Task: estimate the RPBE//rev-vdW-DF2 result for the reaction SiH3Cl* → SiH3* + Cl* on Co/Si-terminated CoSi(100) precovered with 3.2 Me-amd per nm² (1.56 nm² cell, Me-amd: N,N'-dimethylacetamidinate) (remark: the layer rearranges into a lower form than its reference; the layer has a lower arrangement that the search missed).
Answer: activation barrier for the back reaction starting from separately adsorbed products 1.59 eV

Q: What does binary-encounter-Bethe (BEB) theory on G0W0 levels//ωB97X-D3(BJ) give for gaseous MoO2HCl (name: chlorohydridodioxomolybdenum) (remark: not checked against measurements)?
A: The total ionisation cross section σ_ion for 200 eV electrons is 8.81 Å², the total ionisation cross section σ_ion for 500 eV electrons is 5.37 Å² and the total ionisation cross section σ_ion for 1000 eV electrons is 3.30 Å².

Task: estimate the HSE result for an O atom (bonded to 4 Hf at 2.06 to 2.50 Å; 2.6 Å from the defect's centre; 4.3 Å into the amorphous HfO2 from the interface) at an O vacancy (charge 0; 5.1 Å into the amorphous HfO2 from the interface) in a stack of bilayer of a-HfO₂ on top of a-Al₂O₃ (remark: one small model of the interface).
Answer: ground-state IAO charge of O -0.79 e

Task: estimate the HSE result for Os on the Si site in beta-trisilicon tetranitride (charge -1, spin 1/2, about Cs symmetry, nucleus: Si with 4 N at 1.67 to 1.73 Å, 3.15 Å from the atom with the most spin) (remark: the isotropic part lacks core polarization).
Answer: isotropic part of the ²⁹Si hyperfine tensor -11.6 MHz and anisotropic ²⁹Si hyperfine constant b (A∥ = a + 2b) -1.40 MHz